Calculated properties

Calculations on SrLi2O2 in #141 with rigid-ion Morse (force field) yield a C44 of 20.19 GPa, a Poisson's ratio (Voigt–Reuss–Hill average) of 0.304, an isotropic aggregate VP of 5.512 km s⁻¹, a vt (polycrystal) of 2.924 km s⁻¹ and an elastic-constant Debye temperature TD of 404.9 K.
With PET-OMat-S (machine-learned potential), we obtain for PtAs in #194 a C44 of 4.42 GPa and a Poisson's ratio (Voigt–Reuss–Hill average) of 0.445.
With SevenNet-0 (machine-learned potential), we obtain for ordered Na0.8K0.2I in #166 a C44 of 8.82 GPa, a Poisson's ratio (Voigt–Reuss–Hill average) of 0.286, an isotropic aggregate VP of 2.645 km s⁻¹, a vt (polycrystal) of 1.447 km s⁻¹ and an elastic-constant Debye temperature TD of 144.4 K.
Calculations on Rh4Zn3Bi in I4/mmm with PET-MAD-S 1.6 (machine-learned potential) yield a C44 of 64.62 GPa, a Poisson's ratio (Voigt–Reuss–Hill average) of 0.328, an isotropic aggregate VP of 4.591 km s⁻¹, a vt (polycrystal) of 2.321 km s⁻¹ and an elastic-constant Debye temperature TD of 316.4 K.
With EAM (force field), we obtain for Co4NiAg3 in #166 a C44 of 42.94 GPa, a Poisson's ratio (Voigt–Reuss–Hill average) of 0.354, an isotropic aggregate VP of 4.804 km s⁻¹, a vt (polycrystal) of 2.282 km s⁻¹ and an elastic-constant Debye temperature TD of 319.8 K.
With PET-OMat-S (machine-learned potential), we obtain for Ga2Al4N3As3 in #156 a C44 of 40.52 GPa, a Poisson's ratio (Voigt–Reuss–Hill average) of 0.299, a Vickers hardness HV from an empirical formula of 6.225 GPa, an isotropic aggregate VP of 5.793 km s⁻¹, a vt (polycrystal) of 3.102 km s⁻¹ and an elastic-constant Debye temperature TD of 404.3 K.
With WC, we obtain for Mg2GeTe4 in #121 (in the unit cell of Mg2SiTe4) (remark: doubtful: the differences between the cells may be largely numerical noise or rounding) a C44 of 15.70 GPa.
With DFT-LDA, we obtain for LiHfIrSn in #216 a C44 of 115.0 GPa, a Poisson's ratio (Voigt–Reuss–Hill average) of 0.285, an isotropic aggregate VP of 4.646 km s⁻¹, a vt (polycrystal) of 2.548 km s⁻¹ and an elastic-constant Debye temperature TD of 336.5 K.
With PET-OMat-S (machine-learned potential), we obtain for HfRhCuZn in #119 a C44 of 65.82 GPa and a Poisson's ratio (Voigt–Reuss–Hill average) of 0.414.
With DFT (PBEsol), we obtain for AgNi2IO6 in R3 (remark: not the ground state) a C44 of 19.69 GPa, a largest atomic spin magnetic moment of 1.544 μB, a Poisson's ratio (Voigt–Reuss–Hill average) of 0.394, an isotropic aggregate VP of 5.278 km s⁻¹, a vt (polycrystal) of 2.211 km s⁻¹ and an elastic-constant Debye temperature TD of 331.2 K.
With PET-OMat-S (machine-learned potential), we obtain for NbMoCN in P3m1 a C44 of 194.7 GPa, a Poisson's ratio (Voigt–Reuss–Hill average) of 0.244, an isotropic aggregate VP of 8.364 km s⁻¹, a vt (polycrystal) of 4.864 km s⁻¹ and an elastic-constant Debye temperature TD of 725.2 K.
Calculations on HfW2AlC2 in #194 with PET-OMat-S (machine-learned potential) yield a C44 of 170.0 GPa, a Poisson's ratio (Voigt–Reuss–Hill average) of 0.255, an isotropic aggregate VP of 5.663 km s⁻¹, a vt (polycrystal) of 3.250 km s⁻¹ and an elastic-constant Debye temperature TD of 456.9 K.